Relaxed structures from a DFT study of Zr at the coincidence interface of Rh(111) with Ta-terminated WC-type TaN(0001)

They can include metastable forms and reference structures, such as a clean host or a free molecule. Learned potentials proposed many of the starting structures, and made any amorphous part.

A periodic cell (N39Rh95Ta52Zr), relaxed in r2SCAN with the first 42 atoms held:
187
Lattice="10.7495 0 0 -5.3747 9.3093 0 -5.3747 3.1031 24.1894" pbc="T T T"
Rh 2.995 0.157 0.047
Rh 0.379 0.377 0.047
Rh -3.879 7.311 0.047
N 0.799 2.875 20.367
N 3.673 3.554 20.371
N -4.192 4.278 20.402
N -1.276 5.026 20.371
N 1.623 5.718 20.35
N -6.252 6.426 20.367
N -3.349 7.147 20.393
N -0.427 7.853 20.367
N 2.473 8.575 20.371
N -5.403 9.31 20.393
N -2.502 10.007 20.393
N 0.404 10.711 20.402
N -7.465 11.475 20.402
Ta 0.372 4.586 21.834
Ta 3.23 5.201 21.834
Ta 1.268 7.368 21.834
Ta -3.751 8.821 21.839
Ta 5.277 3.033 21.867
Ta -2.529 3.896 21.867
Ta -4.65 5.93 21.858
Ta -1.665 6.715 21.858
Ta -6.618 8.068 21.858
Ta -0.798 9.489 21.858
Ta -8.628 10.225 21.867
Ta -5.806 11.045 21.858
Ta -2.97 11.681 21.858
Rh 0.361 3.271 24.041
Rh 3.103 3.512 24.026
Rh -1.027 5.54 24.026
Rh 1.623 5.718 23.971
Rh -6.376 5.848 24.041
Rh 0.135 8.035 24.041
Rh -7.955 8.103 24.026
Rh -5.049 8.054 24.039
Rh -2.438 8.081 24.039
Rh -3.767 10.329 24.039
Rh -3.614 5.725 24.094
Rh -6.501 10.251 24.094
Rh -1.139 10.488 24.094
Rh 5.678 1.815 2.125
Rh 8.338 1.877 2.124
Rh 4.301 4.123 2.128
Rh -1.111 4.193 2.13
Rh 1.626 4.166 2.114
Rh 6.955 4.153 2.13
Rh 0.264 6.484 2.115
Rh 2.958 6.504 2.114
Rh 1.658 8.837 2.132
Rh 2.996 1.792 2.161
Rh 0.279 1.894 2.171
Rh -2.472 6.483 2.168
Rh 5.595 6.472 2.175
Rh -3.758 8.817 2.241
Rh -1.026 8.78 2.172
Rh 4.324 8.872 2.161
Rh -1.057 1.091 4.31
Rh 4.294 1.054 4.309
Rh 6.998 1.053 4.316
Rh -2.422 3.404 4.323
Rh 0.272 3.413 4.331
Rh 2.947 3.387 4.331
Rh 5.629 3.378 4.322
Rh -3.782 5.714 4.344
Rh -1.071 5.725 4.336
Rh 1.612 5.7 4.288
Rh 4.274 5.709 4.333
Rh 0.287 8.028 4.33
Rh 2.958 8.038 4.326
Rh 1.613 1.073 4.369
Rh -5.121 8.042 4.375
Rh -2.409 8.036 4.377
Rh -1.085 2.603 6.502
Rh 1.585 2.628 6.542
Rh 4.271 2.622 6.498
Rh 6.978 2.604 6.486
Rh -2.401 4.947 6.511
Rh 0.272 4.944 6.536
Rh 2.933 4.945 6.534
Rh 5.636 4.938 6.509
Rh -3.759 7.268 6.538
Rh -1.05 7.279 6.55
Rh 1.609 7.251 6.529
Rh 4.278 7.25 6.545
Rh -5.124 9.591 6.528
Rh -2.428 9.608 6.531
Rh 0.258 9.605 6.504
Rh 2.951 9.578 6.486
Rh 8.307 1.807 8.65
Rh 0.226 1.792 8.727
Rh 2.905 1.856 8.707
Rh 5.572 1.908 8.653
Rh -1.065 4.125 8.712
Rh 4.295 4.197 8.703
Rh 7.024 4.177 8.651
Rh -2.4 6.511 8.712
Rh 5.68 6.491 8.732
Rh -3.78 8.82 8.724
Rh 4.318 8.777 8.715
Rh -1.142 8.864 8.739
Rh 1.599 4.162 8.762
Rh 0.235 6.459 8.767
Rh 2.968 6.468 8.766
Zr 1.565 8.805 8.775
Rh -2.412 3.288 10.821
Rh 5.686 3.493 10.816
Rh 1.448 10.433 10.917
Rh 0.304 3.307 11.016
Rh 3.02 3.513 11.016
Rh -1.034 5.556 11.034
Rh -3.644 5.686 10.956
Rh 4.325 5.801 11.021
Rh -5.103 8.02 11.026
Rh -2.452 8.087 11.015
Rh -6.588 10.267 10.969
Rh -3.83 10.351 11.014
Rh -1.149 10.497 10.954
Rh 1.596 5.725 11.119
Rh 0.089 7.966 11.091
Rh 2.811 8.039 11.071
Ta -0.427 1.725 13.204
Ta 2.418 2.366 13.206
Ta 5.299 3.035 13.199
Ta -2.521 3.894 13.2
Ta 0.372 4.585 13.245
Ta 3.236 5.196 13.246
Ta -4.637 5.932 13.21
Ta -1.662 6.719 13.213
Ta -6.602 8.074 13.231
Ta -3.744 8.822 13.211
Ta -0.787 9.506 13.212
Ta 2.138 10.21 13.234
Ta 1.276 7.375 13.264
N -2.077 2.164 14.675
N 0.806 2.871 14.698
N 3.683 3.553 14.697
N -4.183 4.283 14.669
N -1.269 5.026 14.701
N 1.628 5.717 14.727
N 4.505 6.426 14.706
N -3.343 7.149 14.672
N -0.423 7.856 14.707
N 2.479 8.579 14.72
N -5.396 9.306 14.675
N -2.497 10.006 14.669
N 0.411 10.71 14.677
Ta 2.458 2.37 16.096
Ta 5.35 3.084 16.092
Ta -2.512 3.814 16.093
Ta 0.384 4.528 16.109
Ta 3.281 5.234 16.11
Ta -4.581 5.953 16.097
Ta -1.685 6.675 16.099
Ta 1.219 7.39 16.117
Ta -6.636 8.108 16.106
Ta -3.746 8.821 16.091
Ta -0.845 9.532 16.098
Ta 2.051 10.259 16.104
Ta -5.81 10.979 16.096
N 0.801 2.853 17.535
N 3.698 3.558 17.535
N -4.167 4.282 17.536
N -1.278 5.005 17.536
N 1.627 5.717 17.539
N -6.227 6.433 17.538
N -3.341 7.15 17.534
N -0.442 7.867 17.538
N 2.462 8.59 17.542
N -5.398 9.305 17.535
N -2.504 10.01 17.534
N 0.392 10.729 17.538
N -7.467 11.456 17.538
Ta 5.345 3.083 18.979
Ta -2.517 3.814 18.979
Ta 0.381 4.529 18.965
Ta 3.277 5.234 18.965
Ta -4.585 5.953 18.974
Ta -1.689 6.674 18.972
Ta 1.217 7.39 18.968
Ta -6.639 8.11 18.974
Ta -3.749 8.821 18.973
Ta -0.849 9.532 18.975
Ta -8.702 10.258 18.982
Ta -5.815 10.979 18.974
Ta -2.921 11.679 18.971

A periodic cell (N39Rh95Ta52Zr), relaxed in r2SCAN with the first 42 atoms held:
187
Lattice="10.7495 0 0 -5.3747 9.3093 0 -5.3747 3.1031 24.1894" pbc="T T T"
Rh 2.995 0.157 0.047
Rh 0.379 0.377 0.047
Rh -3.879 7.311 0.047
N 0.799 2.875 20.367
N 3.673 3.554 20.371
N -4.192 4.278 20.402
N -1.276 5.026 20.371
N 1.623 5.718 20.35
N -6.252 6.426 20.367
N -3.349 7.147 20.393
N -0.427 7.853 20.367
N 2.473 8.575 20.371
N -5.403 9.31 20.393
N -2.502 10.007 20.393
N 0.404 10.711 20.402
N -7.465 11.475 20.402
Ta 0.372 4.586 21.834
Ta 3.23 5.201 21.834
Ta 1.268 7.368 21.834
Ta -3.751 8.821 21.839
Ta 5.277 3.033 21.867
Ta -2.529 3.896 21.867
Ta -4.65 5.93 21.858
Ta -1.665 6.715 21.858
Ta -6.618 8.068 21.858
Ta -0.798 9.489 21.858
Ta -8.628 10.225 21.867
Ta -5.806 11.045 21.858
Ta -2.97 11.681 21.858
Rh 0.361 3.271 24.041
Rh 3.103 3.512 24.026
Rh -1.027 5.54 24.026
Rh 1.623 5.718 23.971
Rh -6.376 5.848 24.041
Rh 0.135 8.035 24.041
Rh -7.955 8.103 24.026
Rh -5.049 8.054 24.039
Rh -2.438 8.081 24.039
Rh -3.767 10.329 24.039
Rh -3.614 5.725 24.094
Rh -6.501 10.251 24.094
Rh -1.139 10.488 24.094
Rh 5.687 1.83 2.132
Rh 8.352 1.887 2.124
Rh 4.31 4.136 2.126
Rh -1.097 4.206 2.122
Rh 1.641 4.176 2.114
Rh 6.964 4.168 2.126
Rh 0.277 6.499 2.115
Rh 2.968 6.519 2.12
Rh 1.671 8.854 2.124
Rh 3.007 1.806 2.162
Rh 0.292 1.905 2.174
Rh -2.463 6.501 2.169
Rh 5.603 6.487 2.178
Rh -3.75 8.834 2.243
Rh -1.016 8.801 2.17
Rh 4.335 8.886 2.167
Rh -1.055 1.102 4.343
Rh 4.327 1.07 4.337
Rh 7.017 1.079 4.314
Rh -2.389 3.437 4.285
Rh 0.289 3.435 4.331
Rh 2.947 3.42 4.3
Rh 5.645 3.402 4.316
Rh -3.765 5.735 4.345
Rh -1.054 5.745 4.33
Rh 1.629 5.739 4.321
Rh 4.292 5.728 4.337
Rh 0.305 8.032 4.3
Rh 2.974 8.06 4.334
Rh 1.632 1.095 4.373
Rh -5.103 8.063 4.376
Rh -2.394 8.06 4.375
Rh -1.062 2.643 6.5
Rh 7.013 2.645 6.467
Rh 1.613 2.659 6.531
Rh 4.297 2.661 6.503
Rh -2.377 4.973 6.498
Rh 0.298 4.977 6.544
Rh 2.962 4.97 6.541
Rh 5.662 4.962 6.517
Rh -3.733 7.29 6.539
Rh -1.031 7.305 6.529
Rh 1.626 7.292 6.54
Rh 4.307 7.271 6.546
Rh -5.099 9.617 6.538
Rh -2.397 9.637 6.541
Rh 0.291 9.618 6.492
Rh 2.962 9.606 6.512
Rh 8.367 1.823 8.65
Rh 0.258 1.827 8.737
Rh 2.897 1.881 8.707
Zr 5.621 1.922 8.704
Rh -3.675 4.247 8.655
Rh -1.028 4.172 8.693
Rh 4.31 4.267 8.721
Rh -5.039 6.53 8.736
Rh -2.36 6.551 8.71
Rh 1.613 8.829 8.714
Rh 4.316 8.815 8.717
Rh -3.743 8.851 8.72
Rh -1.093 8.882 8.729
Rh 1.635 4.195 8.767
Rh 0.282 6.533 8.76
Rh 2.966 6.541 8.773
Rh -2.369 3.344 10.791
Rh 5.736 3.625 10.912
Rh 1.508 10.476 10.901
Rh 0.34 3.348 11.011
Rh 3.061 3.555 11.03
Rh -0.982 5.629 11.011
Rh -3.585 5.765 10.965
Rh 4.328 5.892 11.032
Rh -5.057 8.068 11.01
Rh -2.392 8.136 11.028
Rh 0.194 8.101 11.01
Rh 2.809 8.114 11.046
Rh -6.539 10.31 10.969
Rh -3.793 10.392 11.021
Rh -1.139 10.548 11.016
Rh 1.632 5.758 11.117
Ta -0.428 1.721 13.21
Ta 2.409 2.365 13.212
Ta 5.288 2.992 13.225
Ta -2.543 3.863 13.191
Ta 0.368 4.581 13.241
Ta 3.236 5.186 13.246
Ta -4.652 5.904 13.206
Ta -1.681 6.692 13.21
Ta 1.269 7.365 13.246
Ta -6.608 8.053 13.215
Ta -3.75 8.812 13.211
Ta -0.802 9.469 13.225
Ta 2.126 10.197 13.231
N -2.088 2.144 14.674
N 0.801 2.866 14.701
N 3.68 3.542 14.705
N -4.193 4.263 14.673
N -1.279 5.011 14.695
N 1.625 5.709 14.722
N 4.501 6.415 14.705
N -3.352 7.135 14.668
N -0.429 7.842 14.705
N 2.475 8.56 14.71
N -5.399 9.299 14.673
N -2.505 9.996 14.673
N 0.404 10.688 14.687
Ta 2.453 2.362 16.099
Ta 5.345 3.073 16.101
Ta -2.518 3.803 16.091
Ta 0.379 4.52 16.107
Ta 3.277 5.225 16.11
Ta -4.586 5.943 16.095
Ta -1.692 6.663 16.097
Ta 1.216 7.379 16.111
Ta -6.639 8.099 16.101
Ta -3.751 8.812 16.09
Ta -0.851 9.52 16.102
Ta 2.047 10.245 16.103
Ta -5.816 10.97 16.096
N 0.797 2.847 17.535
N 3.694 3.552 17.538
N -4.169 4.275 17.536
N -1.282 4.998 17.534
N 1.623 5.711 17.537
N -6.23 6.428 17.536
N -3.344 7.143 17.533
N -0.445 7.858 17.537
N 2.46 8.583 17.539
N -5.401 9.298 17.534
N -2.508 10.003 17.535
N 0.39 10.72 17.541
N -7.471 11.448 17.538
Ta 5.344 3.079 18.981
Ta -2.518 3.81 18.979
Ta 0.379 4.526 18.965
Ta 3.275 5.231 18.966
Ta -4.587 5.95 18.974
Ta -1.691 6.67 18.971
Ta 1.216 7.386 18.966
Ta -6.641 8.106 18.973
Ta -3.751 8.818 18.973
Ta -0.85 9.528 18.976
Ta -8.704 10.254 18.982
Ta -5.816 10.976 18.974
Ta -2.923 11.676 18.972

A periodic cell (N39Rh95Ta52Zr), relaxed in r2SCAN with the first 42 atoms held:
187
Lattice="10.7495 0 0 -5.3747 9.3093 0 -5.3747 3.1031 24.1894" pbc="T T T"
Rh 2.995 0.157 0.047
Rh 0.379 0.377 0.047
Rh -3.879 7.311 0.047
N 0.799 2.875 20.367
N 3.673 3.554 20.371
N -4.192 4.278 20.402
N -1.276 5.026 20.371
N 1.623 5.718 20.35
N -6.252 6.426 20.367
N -3.349 7.147 20.393
N -0.427 7.853 20.367
N 2.473 8.575 20.371
N -5.403 9.31 20.393
N -2.502 10.007 20.393
N 0.404 10.711 20.402
N -7.465 11.475 20.402
Ta 0.372 4.586 21.834
Ta 3.23 5.201 21.834
Ta 1.268 7.368 21.834
Ta -3.751 8.821 21.839
Ta 5.277 3.033 21.867
Ta -2.529 3.896 21.867
Ta -4.65 5.93 21.858
Ta -1.665 6.715 21.858
Ta -6.618 8.068 21.858
Ta -0.798 9.489 21.858
Ta -8.628 10.225 21.867
Ta -5.806 11.045 21.858
Ta -2.97 11.681 21.858
Rh 0.361 3.271 24.041
Rh 3.103 3.512 24.026
Rh -1.027 5.54 24.026
Rh 1.623 5.718 23.971
Rh -6.376 5.848 24.041
Rh 0.135 8.035 24.041
Rh -7.955 8.103 24.026
Rh -5.049 8.054 24.039
Rh -2.438 8.081 24.039
Rh -3.767 10.329 24.039
Rh -3.614 5.725 24.094
Rh -6.501 10.251 24.094
Rh -1.139 10.488 24.094
Rh 5.668 1.819 2.125
Rh 8.332 1.88 2.124
Rh 4.289 4.127 2.126
Rh -1.115 4.196 2.128
Rh 1.618 4.169 2.116
Rh 6.946 4.158 2.122
Rh 0.26 6.486 2.113
Rh 2.947 6.508 2.118
Rh 1.651 8.842 2.126
Rh 2.987 1.798 2.165
Rh 0.27 1.899 2.169
Rh -2.48 6.487 2.161
Rh 5.582 6.478 2.17
Rh -3.769 8.824 2.238
Rh -1.032 8.787 2.172
Rh 4.315 8.879 2.162
Rh -1.087 1.081 4.339
Rh 4.297 1.054 4.336
Rh 6.986 1.058 4.31
Rh -2.436 3.41 4.304
Rh 0.251 3.423 4.317
Rh 2.933 3.398 4.326
Rh 5.613 3.389 4.309
Rh -3.801 5.722 4.334
Rh -1.087 5.73 4.321
Rh 1.6 5.726 4.315
Rh 4.26 5.717 4.33
Rh 0.277 8.036 4.324
Rh 2.944 8.045 4.332
Rh 1.597 1.077 4.36
Rh -5.135 8.047 4.368
Rh -2.428 8.041 4.359
Rh 6.979 2.632 6.444
Rh -1.106 2.62 6.498
Rh 1.548 2.65 6.49
Rh 4.257 2.64 6.491
Rh -2.423 4.952 6.489
Rh 0.248 4.953 6.535
Rh 2.916 4.956 6.545
Rh 5.618 4.951 6.506
Rh -3.777 7.274 6.528
Rh -1.076 7.256 6.491
Rh 1.585 7.27 6.549
Rh 4.268 7.256 6.541
Rh -5.14 9.597 6.529
Rh -2.443 9.61 6.512
Rh 0.245 9.607 6.501
Rh 2.924 9.581 6.513
Rh 5.604 1.906 8.622
Rh 7.005 4.191 8.638
Rh 0.196 1.812 8.707
Rh 8.271 1.794 8.658
Rh 2.864 1.882 8.65
Rh -1.092 4.139 8.705
Rh 4.265 4.214 8.706
Rh -2.416 6.517 8.695
Rh 5.662 6.506 8.73
Rh -3.791 8.835 8.711
Rh -1.125 8.822 8.686
Rh 1.539 8.831 8.729
Rh 4.271 8.799 8.721
Rh 1.566 4.173 8.759
Rh 0.231 6.501 8.758
Rh 2.918 6.515 8.77
Zr -1.243 10.528 10.746
Rh -2.458 3.299 10.805
Rh 5.661 3.553 10.835
Rh -3.665 5.707 10.937
Rh 1.402 10.395 10.88
Rh 0.253 3.328 11.011
Rh 2.974 3.558 11.033
Rh -1.061 5.587 11.017
Rh 4.285 5.855 11.014
Rh -5.111 8.042 11.008
Rh -2.464 8.079 11.009
Rh -6.615 10.286 10.979
Rh -3.896 10.376 10.998
Rh 1.562 5.756 11.121
Rh 0.119 7.986 11.064
Rh 2.75 8.092 11.057
Ta -0.421 1.713 13.212
Ta 2.417 2.364 13.224
Ta 5.331 3.022 13.21
Ta -2.499 3.895 13.192
Ta 0.374 4.589 13.242
Ta 3.253 5.197 13.247
Ta -4.632 5.936 13.202
Ta -1.646 6.723 13.217
Ta -6.595 8.07 13.212
Ta -3.698 8.832 13.207
Ta 2.146 10.223 13.226
Ta 1.298 7.368 13.261
Ta -0.751 9.449 13.28
N -2.067 2.159 14.676
N 0.815 2.872 14.701
N 3.697 3.545 14.694
N -4.168 4.28 14.665
N -1.258 5.024 14.704
N 1.64 5.714 14.728
N 4.517 6.424 14.703
N -3.335 7.149 14.67
N -0.407 7.849 14.719
N 2.493 8.576 14.712
N -5.385 9.306 14.669
N -2.49 9.997 14.69
N 0.435 10.706 14.691
Ta 2.467 2.368 16.102
Ta 5.36 3.081 16.097
Ta -2.503 3.813 16.092
Ta 0.393 4.527 16.109
Ta 3.291 5.232 16.109
Ta -4.572 5.951 16.093
Ta -1.679 6.671 16.103
Ta 1.232 7.387 16.119
Ta -6.626 8.106 16.1
Ta -3.739 8.818 16.093
Ta -0.837 9.532 16.113
Ta 2.062 10.255 16.105
Ta -5.802 10.977 16.097
N 0.807 2.852 17.536
N 3.705 3.557 17.537
N -4.16 4.281 17.535
N -1.273 5.003 17.537
N 1.634 5.715 17.539
N -6.221 6.432 17.535
N -3.336 7.148 17.534
N -0.435 7.864 17.542
N 2.47 8.589 17.541
N -5.392 9.303 17.535
N -2.498 10.008 17.539
N 0.4 10.727 17.543
N -7.461 11.454 17.538
Ta 5.349 3.083 18.98
Ta -2.514 3.813 18.979
Ta 0.384 4.528 18.966
Ta 3.281 5.234 18.965
Ta -4.582 5.952 18.974
Ta -1.686 6.673 18.974
Ta 1.221 7.389 18.968
Ta -6.636 8.109 18.973
Ta -3.747 8.82 18.974
Ta -0.845 9.531 18.979
Ta -8.698 10.257 18.983
Ta -5.812 10.978 18.974
Ta -2.918 11.679 18.973

A slab (N39Rh95Ta52Zr, net moment 7 μB), relaxed in r2SCAN with the first 42 atoms held:
187
Lattice="10.7495 0 0 -5.3747 9.3093 0 0 0 34.85" pbc="T T F"
N 0.803 2.876 13.643
N 3.677 3.555 13.647
N -1.272 5.027 13.647
N 1.627 5.719 13.626
N 4.501 6.427 13.643
N -0.423 7.855 13.643
N 2.477 8.576 13.647
N 10.725 0.002 13.669
N 2.876 0.699 13.669
N 5.783 1.403 13.678
N 8.663 2.167 13.678
N 6.561 4.279 13.678
N -3.345 7.148 13.669
Ta 4.581 0.181 15.133
Ta 7.5 0.917 15.143
Ta -0.427 1.738 15.133
Ta 2.408 2.373 15.134
Ta 5.281 3.034 15.143
Ta 8.224 3.897 15.143
Ta 0.376 4.587 15.11
Ta 3.234 5.202 15.11
Ta 6.103 5.931 15.133
Ta -1.661 6.716 15.134
Ta 1.272 7.369 15.11
Ta 4.135 8.069 15.134
Ta -3.747 8.822 15.115
Rh 1.627 5.719 17.247
Rh 1.612 1.021 17.314
Rh 0.365 3.272 17.317
Rh 3.107 3.513 17.302
Rh -1.023 5.542 17.302
Rh 4.377 5.85 17.317
Rh 0.139 8.036 17.317
Rh -2.434 8.082 17.314
Rh 2.798 8.104 17.302
Rh 5.704 8.055 17.314
Rh 9.627 0.943 17.37
Rh 4.24 1.18 17.37
Rh 7.139 5.726 17.37
Rh 6.875 1.106 17.512
Rh 8.373 3.261 17.512
Rh 5.757 3.482 17.512
Ta 4.521 0.229 6.504
Ta 7.415 0.946 6.505
Ta -0.44 1.661 6.504
Ta 2.454 2.376 6.503
Ta 5.349 3.093 6.505
Ta 8.241 3.809 6.505
Ta 0.386 4.525 6.5
Ta 3.281 5.241 6.5
Ta 6.175 5.957 6.504
Ta -1.681 6.674 6.503
Ta 1.214 7.391 6.5
Ta 4.108 8.107 6.503
Ta -3.748 8.822 6.505
N 2.868 0.705 7.97
N 5.762 1.422 7.971
N 8.656 2.139 7.971
N 0.8 2.854 7.968
N 3.695 3.569 7.968
N 6.588 4.287 7.971
N -1.269 5.003 7.968
N 1.627 5.719 7.964
N 4.522 6.436 7.968
N -3.335 7.152 7.97
N -0.441 7.868 7.968
N 2.455 8.585 7.968
N 5.349 9.301 7.97
Ta 4.522 0.228 9.37
Ta 7.417 0.946 9.371
Ta -0.44 1.663 9.37
Ta 2.455 2.376 9.367
Ta 5.348 3.092 9.371
Ta 8.241 3.81 9.371
Ta 0.386 4.526 9.363
Ta 3.281 5.241 9.363
Ta 6.174 5.958 9.37
Ta -1.682 6.674 9.367
Ta 1.215 7.391 9.363
Ta 4.109 8.107 9.367
Ta -3.748 8.822 9.37
N 2.87 0.704 10.811
N 5.765 1.421 10.813
N 8.655 2.143 10.812
N 0.8 2.855 10.804
N 3.696 3.566 10.805
N 6.585 4.285 10.813
N -1.272 5.005 10.805
N 1.627 5.719 10.796
N 4.521 6.436 10.804
N -3.337 7.151 10.811
N -0.44 7.867 10.804
N 2.458 8.588 10.805
N 5.349 9.303 10.811
Ta -0.439 1.67 12.25
Ta 2.456 2.373 12.246
Ta 0.384 4.53 12.235
Ta 3.279 5.237 12.235
Ta -1.685 6.675 12.246
Ta 1.219 7.391 12.235
Ta 4.111 8.11 12.246
Ta 4.528 0.224 12.25
Ta 7.423 0.948 12.256
Ta 5.347 3.086 12.256
Ta 8.236 3.815 12.256
Ta 6.167 5.955 12.25
Ta -3.748 8.822 12.251
Rh 0.277 0.278 19.594
Rh 2.964 0.303 19.593
Rh 5.599 0.269 19.643
Rh 8.289 0.281 19.634
Rh -1.01 2.581 19.637
Rh 1.668 2.636 19.602
Rh 4.331 2.671 19.635
Rh -2.365 4.9 19.64
Rh 0.314 4.918 19.597
Rh 2.975 4.979 19.604
Rh 5.667 5.003 19.637
Rh -1.065 7.227 19.596
Rh -3.732 7.272 19.589
Rh 1.591 7.256 19.6
Rh 4.279 7.295 19.602
Rh 6.997 2.617 19.701
Rh 0.299 1.828 21.806
Rh 2.977 1.844 21.807
Rh 5.646 1.844 21.834
Rh 8.349 1.811 21.808
Rh -1.045 4.148 21.816
Rh 1.64 4.165 21.803
Rh 4.324 4.194 21.816
Rh 7.009 4.176 21.832
Rh -2.406 6.487 21.806
Rh 0.285 6.49 21.774
Rh 2.963 6.509 21.804
Rh 5.646 6.528 21.778
Rh -3.749 8.822 21.796
Rh -1.083 8.812 21.807
Rh 1.599 8.817 21.817
Rh 4.306 8.826 21.808
Rh 1.629 1.062 24.019
Rh 4.311 1.056 24.019
Rh 7 1.061 24.017
Rh 9.697 1.064 24.015
Rh 0.281 3.397 24.018
Rh 2.973 3.397 24.012
Rh 5.666 3.403 24.024
Rh 8.35 3.382 24
Rh -1.052 5.723 23.992
Rh 1.625 5.72 24.003
Rh 4.31 5.727 24.012
Rh 6.989 5.731 23.999
Rh -2.408 8.032 24.022
Rh 0.279 8.04 24.012
Rh 2.968 8.047 24.012
Rh 5.657 8.049 24.015
Rh 0.282 0.289 26.2
Rh 2.968 0.288 26.201
Rh 5.655 0.287 26.194
Rh 8.345 0.286 26.193
Rh -1.052 2.598 26.204
Rh 1.628 2.615 26.196
Rh 4.311 2.615 26.193
Rh 6.99 2.598 26.202
Rh 0.3 4.944 26.203
Rh 2.968 4.945 26.194
Rh 5.635 4.946 26.203
Rh -3.762 7.289 26.21
Rh -1.054 7.286 26.206
Rh 1.626 7.272 26.193
Rh 4.31 7.275 26.195
Zr -2.406 4.943 26.3
Rh 2.971 6.495 28.343
Rh 1.626 8.822 28.343
Rh 4.315 8.823 28.348
Rh 0.295 1.831 28.356
Rh 2.975 1.839 28.351
Rh 5.651 1.827 28.354
Rh 8.347 1.854 28.356
Rh -1.031 4.15 28.433
Rh 1.645 4.166 28.352
Rh 4.301 4.166 28.354
Rh 6.973 4.151 28.433
Rh -2.406 6.527 28.436
Rh 0.272 6.486 28.354
Rh 5.668 6.488 28.359
Rh -3.753 8.836 28.362
Rh -1.054 8.834 28.357
